Calculated properties

compound	symmetry	case	theory	remark	result
clean (110) surface of tungsten	-	H2O adsorbed on a full inhibitor layer of methanesulfonic acid (bound by MeSO3H → CH3SO3* + ½ H2; 6.1 per nm²), 1.48 nm² periodic slab model	RPBE//r2SCAN+rVV10	r2SCAN+rVV10 missed its lab check on layers' densities and losses; includes a rearrangement of the surface	energy of molecular adsorption, with negative values meaning bound -1.68 eV
transition state in the aqueous oxidation of the Ge-H bond of Ge(GeH3)2(SiH3)-H (a cluster model of SiGe) by H2O2	-	3 further explicit waters, etchant at 1 mol/L, one-step oxidation; at this point: Ge-O forms, H-O forms, Ge-H breaks, O-O breaks and 4 H transfers	B3LYP-D4/C-PCM	-	length of the Ge–H bond to the leaving group 1.668 angstrom; absolute value of the imaginary frequency 851 1/cm; forming Ge–O bond distance 2.959 angstrom; forming bond–leaving group bond angle 9 deg
AbA–BcB stacking of bilayer MoSSe with its Se-Mo-S sheets in Se-to-Se contact	-	stacking listed bottom to top, anions in uppercase	DFT-LDA	not checked against measurements	vertical distance between the nearest atomic planes of adjacent layers 3.105 angstrom; potential step (top vacuum minus bottom vacuum) -50.4 mV; in-plane rigid-layer mode frequency 20.9 1/cm; rigid-layer breathing mode frequency 31.8 1/cm; energy difference between the two topmost valence bands at K 62 meV; average electrostatic potential at the top-layer atoms relative to the bottom-layer atoms -46.4 mV
glassy SiO<sub>2</sub>	-	one N2 molecule, most stable site in a single supercell, center 3.2 Å from the nearest unperturbed host atom, shortest guest–host distance d(N–O) = 3.16 Å	r2SCAN on r2SCAN+rVV10 geometries	not checked against measurements; a learned potential made the glass	solution energy E<sub>sol</sub> (gas-phase reference, negative = bound) -0.07 eV
InGaZnO4	P2/m	Mn on Ga's site, Ga and Zn ordered in rows, charge +1, spin 3/2, about Cs symmetry, nucleus: O with 1 Mn at 1.78 Å and 2 Zn at 2.04 Å, 1.78 Å from the atom with the most spin	HSE06 hybrid DFT	-	smallest-magnitude principal value of the ¹⁷O hyperfine tensor -10.2 MHz; intermediate-magnitude principal value of the ¹⁷O hyperfine tensor -12.5 MHz; ¹⁷O principal hyperfine coupling constant (largest in magnitude) 16.0 MHz; core-polarization contribution to the ¹⁷O isotropic hyperfine coupling constant -1.26 MHz
the gas-phase reaction ZnH(iPr) → Zn + C3H8	-	-	PBE0-D3(BJ)	not checked against measurements	reaction enthalpy ΔH<sub>r</sub> at T = 298 K -54.3 kJ/mol; entropy of reaction at 298 K and 1 bar 102 J/(mol K)
diamond (carbon)	-	substitutional O dopant, charge state 0, 2 unpaired spins, defect concentration 1e20 cm⁻³	PBEsol (partly with r2SCAN force constants) + T-matrix and Boltzmann transport	the same calculation in r2SCAN missed its lab check; leaves out scattering by the defect's spin or reorientation; from a small supercell, whose images affect the defect strongly	LTC at 300 K with the defect modelled solely by its mass difference ΔM 1990 W/mK; κ<sub>L</sub> (300 K, defect IFC perturbation only) 850 W/mK
epsilon-Cu<sub>15</sub>Si<sub>4</sub>	-	-	RPBE//rev-vdW-DF2	not checked against measurements	formation free energy at 200 °C including harmonic vibrational contributions -0.082 eV/atom; formation free energy at 300 °C including harmonic vibrational contributions -0.086 eV/atom; formation free energy at 400 °C including harmonic vibrational contributions -0.089 eV/atom
Sc,Ta co-doped antipolar orthorhombic Pbca HfO<sub>2</sub> with 12.5% Sc and 12.5% Ta on the cation sites	-	fully relaxed Hf<sub>24</sub>Sc<sub>4</sub>Ta<sub>4</sub>O<sub>64</sub> supercell, one special quasi-random structure	r2SCAN+rVV10	-	cell volume divided by the number of cation sites 32.46 Å^3
wurtzite AlN	P63mc	300 K, relaxation-time approximation	r2SCAN + Boltzmann transport (3- and 4-phonon and isotope scattering)	-	MFP below which phonons contribute 10% of the lattice thermal conductivity 46 nm; MFP below which phonons contribute 50% of the lattice thermal conductivity 290 nm; MFP below which phonons contribute 90% of the lattice thermal conductivity 4600 nm
the reaction CH3NC* → CH2NC* + H* on Sc/Si-terminated ScSi(010) (axes c < a < b)	-	-	RPBE//rev-vdW-DF2	not checked against measurements	ΔE of reaction with adsorbates at infinite separation 0.45 eV
4H-SiC	P63mc	Fe on Si's site, 4H polytype, hexagonal (h) Si site, charge +1, 1 unpaired electron	r2SCAN meta-GGA	-	minimum principal value of the onsite force-constant tensor Φ<sub>ii</sub> of the iron atom 19.5 eV/Å²; on-site force constant of Fe along the intermediate principal axis 19.6 eV/Å²; on-site force constant of Fe along the stiffest direction 24.3 eV/Å²
wurtzite ZnO	P63mc	Mg on Zn's site next to a vacancy of Zn, charge -1, spin 1/2, about Cs symmetry, nucleus: Zn with 4 O at 1.96 to 1.99 Å, 4.81 Å from the atom with the most spin, mean of 2 alike	DD-PBE0 on HSE06 geometries	-	Voronoi atomic spin population ρ 0.001 electrons
hydrogen-terminated silicon (110) with one hydrogen atom on every surface atom	-	band of the bend of SiH bonded to three Si (24 modes per cell), slab model with a cell area of 1.3 nm²	rev-vdW-DF2	not checked against measurements	out-of-plane IR intensity per cell 14 km/mol
non-crystalline Ga<sub>2</sub>O<sub>3</sub>	-	O atom (bonded to 2 Ga; 3.56 Å from the defect) at interstitial H (charge +1; as a hydroxyl; nearest metals Ga at 2.4 Å, Ga at 2.5 Å, Ga at 2.7 Å, Ga at 3.1 Å and Ga at 3.3 Å)	HSE06 on r2SCAN geometries	such values missed their lab check; a learned potential made the glass; includes a lasting rearrangement of the glass	¹⁷O quadrupolar coupling constant C_Q -6.16 MHz
the gas-phase dissociative ionization e⁻ + GaMe3(NMe3) → GaMe2(NMe3)⁺ + CH3 + 2 e⁻	-	-	ωB97M-V//ωB97X-D3(BJ)	not checked against measurements	thermochemical threshold at 0 K 8.06 eV